Crystal & Symmetry & Case & Functional & Remark & E$_f$ [eV] \\
\hline
cesium copper iodide CsCu$_2$I$_3$ & Cmcm, no. 63 & neutral I vacancy (V$_{I}$) (4-fold site), 24-atom cell, from the pure elements & MACE-MPA-0 (machine-learned potential) & doubtful: it relaxed to a cell whose proportions differ from the given one's by over 8% & 1.68 \\
tungsten molybdenum germanide WMo$_2$Ge$_6$ & C2/m, no. 12 & neutral antisite Mo on the Ge sublattice (Mo$_{Ge}$) (next to 5 Ge and 5 Mo), 27-atom cell, from the pure elements & PET-OMAD-S (machine-learned potential) & - & 1.97 \\
zinc aluminum indium selenide ZnAlInSe$_4$ & I$\bar{4}$, no. 82 & neutral Cu at an interstitial site (Cu$_{i}$), 35-atom cell, from the pure elements & r2SCAN+rVV10 & doubtful: it includes the strain energy of another functional's geometry & 1.23 \\
ordered In$_{0.75}$Ga$_{0.25}$N & R3m, no. 160 & neutral N vacancy (V$_{N}$) (site 1 of 4), 32-atom cell, from the pure elements & PET-OMat-S+D3(BJ) (machine-learned potential) & - & 1.10 \\